Computed values

a freestanding (011)-oriented ZrO₂ thin film 8 cation layers thick, cut from the ferroelectric orthorhombic Pca2_1 phase (polar axis c, with 1 × (O added as a peroxide) on each face per 38 Å² cell, faces named by its polarization as cut) was studied in r2SCAN+rVV10 (remark: not checked against measurements; the film left that phase as it relaxed, and what it became depends on the search), where its avg. O bond length (O CN = 3, positive polar face) equals 2.12 Å, its average q_Bader of O bound to 3 cations (P+ face) equals -1.30 e, its mean bond length of peroxide O bound to 2 cations (at the polarization's positive face) equals 2.22 Å and its mean Bader charge of peroxide O bound to 2 cations (at the polarization's positive face) equals -0.69 e.